Compound & Symmetry & Theory & Result \\
\hline
WIrO₄ & Cmmm & DFT (LDA) & density of states N(E) averaged over approximately EF ± 0.2 eV 0.274 states/eV per atom \\
CsKPt₄Se₆ & R3m & DFT-PBEsol & directionally averaged hole effective mass (harmonic mean) 1.006 m_e; shear modulus (VRH average) 13.59 GPa; isotropic Young's modulus in the Voigt–Reuss–Hill (VRH) scheme 34.97 GPa; max. Γ phonon freq. (computed cell) 230.8 cm-1; CsPt₂Se₃–KPt₂Se₃ mixing energy (R3̄m endmembers as reference) 5.127 meV atom⁻¹; Hill-averaged Poisson ratio 0.286 \\